Calculated properties

α-Al2O3, Be_Al, net spin 1 μB at charge 0 and 0 μB at charge -1 by HSE06 + one-dimensional multiphonon theory (remark: from an extrapolated curve; near or past the s-wave limit, so it only shows fast capture; such values missed their lab check badly, and real capture can be far faster) -> direct multiphonon hole capture cross-section at 300 K, charge state -1 1.7e-13 cm², direct multiphonon hole capture cross-section at 150 K, charge state -1 3.6e-13 cm², direct multiphonon hole capture cross-section at 450 K, charge state -1 1.1e-13 cm², Cp (300 K, direct multiphonon capture, defect charge q = -1 before capture) 1.4e-06 cm³/s, local Arrhenius activation energy of the cross-section for capturing a hole at charge -1, near 300 K -0.03 eV
o-HfO2 (Pca2_1), O_i, net spin 1 μB at charge +1 and 0 μB at charge 0 by r²SCAN + one-dimensional multiphonon theory with HSE06 coupling (remark: one charge is never the lowest (negative U); from an extrapolated curve; such values missed their lab check badly, and real capture can be far faster) -> direct multiphonon hole capture cross-section at 300 K, charge state 0 4.9e-18 cm²
baddeleyite (ZrO2), Bi_Zr, net spin 1 μB at charge 0 and 0 μB at charge -1 by DD-r²SCAN + one-dimensional multiphonon theory with HSE06 coupling (remark: one charge is never the lowest (negative U); the host also self-traps holes; other routes probably dominate; such values missed their lab check badly, and real capture can be far faster) -> direct multiphonon hole capture cross-section at 300 K, charge state -1 5.8e-21 cm²